Computed values

NaTlSb2TeS3 (space group P-1); a learned potential, harmonic, on a structure that the potential relaxed and DFT didn't; frequency of the softest zone-centre optic mode with a machine-learning interatomic potential (negative when imaginary) 12 cm-1; maximum phonon frequency at Γ from a machine-learned interatomic potential (no NAC) 365 cm-1; phonon ω_min over cell-doubling q (ML potential, < 0 if imaginary) 8 cm-1; imaginary soft-mode frequency from an ML potential (most negative value, 0 if none) 0 cm-1; upper limit of the phonon spectrum predicted by an ML potential 369 cm-1; average vibrational frequency calculated with a machine-learned force field 133 cm-1
Sc2NiZn16 (space group R3m); r2SCAN meta-GGA; ΔEf -0.21 eV/atom